With r²SCAN, we obtain for Cu2FeGeSe4 (I-42m) a mean Fe spin magnetic moment including the spin polarization it induces of 4 μB. With r²SCAN, we obtain for RbPdH₂F₈ (P1̄) a mean Pd spin magnetic moment including the spin polarization it induces of 1 μB. With r²SCAN+U, we obtain for Ho₂Cu(SO₄)₂(TeO₃)₂ (P1̄) a mean Cu spin magnetic moment including the spin polarization it induces of 1 μB. With r²SCAN+U, we obtain for Ba₂CrO₄ (P2₁/c) a mean Cr spin magnetic moment including the spin polarization it induces of 2 μB. Calculations on BaLuCuFeO₅ (P4mm) with r²SCAN yield a mean Cu spin magnetic moment including the spin polarization it induces of 0.62 μB and a mean Fe spin magnetic moment including the spin polarization it induces of 4.7 μB. With r²SCAN+U, we obtain for Sr₃MnHf₂O₉ (P3̄m1) a mean Mn spin magnetic moment including the spin polarization it induces of 3 μB. Calculations on TlAg₂PbF₈ (P2/m) with r²SCAN yield a mean Ag spin magnetic moment including the spin polarization it induces of 0.50 μB. With r²SCAN, we obtain for ScTiGa (P4/nmm) a mean Ti spin magnetic moment including the spin polarization it induces of 0.84 μB. Calculations on NiCrV₄O₁₂ (P1) with r²SCAN+U yield a mean Ni spin magnetic moment including the spin polarization it induces of 2 μB and a mean Cr spin magnetic moment including the spin polarization it induces of 3 μB. With r²SCAN+U, we obtain for Ba₂CuWO₆ (I4/mmm) a mean Cu spin magnetic moment including the spin polarization it induces of 1 μB. With r²SCAN, we obtain for Sr₂MnFeO₆ (Fm3̄m) a mean Mn spin magnetic moment including the spin polarization it induces of 3.25 μB and a mean Fe spin magnetic moment including the spin polarization it induces of 3.77 μB. With r²SCAN+U, we obtain for CaMnMo2O8 (I-4m2) a mean Mn spin magnetic moment including the spin polarization it induces of 5 μB. Calculations on Ca₄MnO₅ (I4/m) with r²SCAN+U yield a mean Mn spin magnetic moment including the spin polarization it induces of 5 μB. Calculations on NdMn₄Al₈ (I4/mmm) with r²SCAN (remark: With all its spins parallel, the crystal lies 7.5 meV per spin above this order in r2SCAN, which is far less than in the model. So its spins don't follow the model, and none of these values can be relied on) yield a mean Mn spin magnetic moment including the spin polarization it induces of 2.68 μB. Calculations on melanothallite (Cu₂OCl₂) with r²SCAN+U yield a mean Cu spin magnetic moment including the spin polarization it induces of 1 μB. Calculations on BaCu(CO₃)F₂ (Pbcm) with r²SCAN yield a mean Cu spin magnetic moment including the spin polarization it induces of 1 μB. Calculations on MnSb₂O₄ (P4₂/mbc) with r²SCAN yield a mean Mn spin magnetic moment including the spin polarization it induces of 4.96 μB. With r²SCAN, we obtain for double perovskite LiNd₂IrO₆ a mean Ir spin magnetic moment including the spin polarization it induces of 2 μB. With r²SCAN+rVV10, we obtain for C₁₆H₂₀CuN₄O₆ (P1̄) a mean Cu spin magnetic moment including the spin polarization it induces of 1 μB. With r²SCAN, we obtain for YZn₃Mn₄O₁₂ (Im3̄) a mean Mn spin magnetic moment including the spin polarization it induces of 3.24 μB. With r²SCAN, we obtain for PrMn₄Al₈ (I4/mmm) (remark: With all its spins parallel, the crystal lies 4.7 meV per spin above this order in r2SCAN, which is far less than in the model. So its spins don't follow the model, and none of these values can be relied on) a mean Mn spin magnetic moment including the spin polarization it induces of 2.72 μB. Calculations on Sr2RuTaO6 (Fm-3m) with r²SCAN yield a mean Ru spin magnetic moment including the spin polarization it induces of 1 μB. Calculations on Cu₂MnAsO₆ (P1) with r²SCAN+U yield a mean Mn spin magnetic moment including the spin polarization it induces of 4 μB. With r²SCAN, we obtain for Zr₃Mn₂Pd (P4/mmm) a mean Mn spin magnetic moment including the spin polarization it induces of 2.24 μB. Calculations on Sc2ZrCu3 (P4/mmm) with r²SCAN yield a mean Zr spin magnetic moment including the spin polarization it induces of 0.85 μB. Calculations on Na4Sc3MoO8 (R-3m) with r²SCAN+U yield a mean Mo spin magnetic moment including the spin polarization it induces of 3 μB. Calculations on Pb₂VO(PO₄)₂ (P2₁/c) with r²SCAN+U yield a mean V spin magnetic moment including the spin polarization it induces of 1 μB. With r²SCAN, we obtain for KMnP (P4/nmm) a mean Mn spin magnetic moment including the spin polarization it induces of 4.54 μB. Calculations on Zn₂FeWO₆ (P1) with r²SCAN+U yield a mean Fe spin magnetic moment including the spin polarization it induces of 4 μB. Calculations on Re₂NS₂Cl₁₁ (C2/c) with r²SCAN+rVV10 yield a mean Re spin magnetic moment including the spin polarization it induces of 2 μB. Calculations on CoNi2Al3 (P4/mmm) with r²SCAN yield a mean Co spin magnetic moment including the spin polarization it induces of 0.91 μB. With r²SCAN, we obtain for VMnAl (P3m1) a mean V spin magnetic moment including the spin polarization it induces of 1.85 μB and a mean Mn spin magnetic moment including the spin polarization it induces of 2.68 μB.